Computed values

When water-induced Ge–Si bond scission in aqueous GeH2(SiH3)-SiH3 (a molecular model of SiGe) (3 additional explicit water molecules, pure water, direct pathway without an adduct) is calculated with PBE0-D3(BJ)/SMD//B3LYP-D4 (remark: this method missed its lab check; the change with temperature is unreliable; ωB97M-V's barriers for Ge and SiGe are far above those from measured etch rates), the log10 of the Eyring rate per bond in s⁻¹ (80 °C, in pure water) is -17.1 and the log10 of the Eyring rate per bond in s⁻¹ (160 °C, in pure water) is -12.8.
When the aqueous oxidation of the Si-P bond of SiH2(OH)-PH2 (a cluster model of phosphorus-doped silicon) by HO2⁻ (stepwise oxidative pathway, 1 M etchant, 3 added explicit waters) is calculated with DLPNO-CCSD(T)/CBS//B3LYP-D4 plus ωB97M-V/SMD solvation (remark: this method missed its lab check; the change with temperature is unreliable), the log10 of the Eyring rate per bond in s⁻¹ (80 °C, 1 mol/L of etchant) is 6.7.
When F⁻ attack on Si(OH)3-C(SiH3)3 (a cluster representing SiC or SiCO) with Si–C cleavage in water (extra explicit waters: 3, etchant: 1 M, mechanism: associative) is calculated with LC-ωPBE-D3(BJ)/SMD//B3LYP-D4 (remark: this method missed its lab check; the change with temperature is unreliable), the log10 of the Eyring rate per bond in s⁻¹ (80 °C, 1 mol/L of etchant) is -3.2.
When HF-mediated Si–O bond scission in the SiO2 model cluster SiF3-OSiH3 in water (extra explicit waters: 3, etchant: 1 M, mechanism: associative) is calculated with PBE0-D3(BJ)/SMD//B3LYP-D4 (remark: this method missed its lab check; the change with temperature is unreliable), the log10 of the Eyring rate per bond in s⁻¹ (80 °C, 1 mol/L of etchant) is 5.8.